Calculated properties

## V_N + 2F defect close to the interface of Si3N4 on the polar faces of GaN, 1.4 Å into the GaN from interface 1, the Ga face, (0001), of GaN against Si3N4
TASK results
remark: one site in one model; the defect moves or rebonds away from this site; the same calculation in HSE06 missed its lab check
defect transition level (+1/-1) above E_V of GaN: 2.78 eV

## a Ga vacancy with added H near the interface of pseudomorphic Al0.25Ga0.75N on GaN(0001), 4.2 Å into the Al0.25Ga0.75N from interface 1, the Ga face, (0001), of GaN against Al0.25Ga0.75N
TASK results
remark: one site in one model; the same calculation in HSE06 missed its lab check
defect transition level (0/-1) above E_V of GaN: 0.76 eV
defect transition level (-1/-2) above E_V of GaN: 1.18 eV

## complex of one nitrogen vacancy and 2 fluorine atoms near the interface of SiO2 on GaN(1-100), 0.5 Å into the GaN from interface 1
TASK results
remark: one site in one model; a metastable level in HSE06; the same calculation in HSE06 missed its lab check
defect transition level (+1/0) above E_V of GaN: 3.04 eV

## O interstitial near the Al2SiO5/GaN(0001) interface, 1.3 Å into the GaN from interface 2, the N face, (000-1), of GaN against Al2SiO5, bonded to 4 Ga at charge +2, bonded to 3 Ga at charge -2
HISS results
remark: one site in one model; includes a wider rearrangement of the stack; the same calculation in HSE06 missed its lab check
defect transition level (0/-2) above E_V of GaN: 3.02 eV